compound; space group; system; theory; result
tetragonal lanthanum rhodium silicide (LaRhSi₃); I4mm; (100) facet, d_slab = 8.5 Å; GGA-PBEsol; E_vac − E_F 4.03 eV
HfSiSn2O8; Immm; -; GGA-PBE; enthalpy of formation -2.26 eV atom⁻¹